Simulation summary

| Crystal | Symmetry | Functional | Hole eff. mass (directional harmonic avg.) [m₀] |
|---|---|---|---|
| Ga4TeSe2S | P3m1 | r2SCAN+D3(BJ) | 0.275 |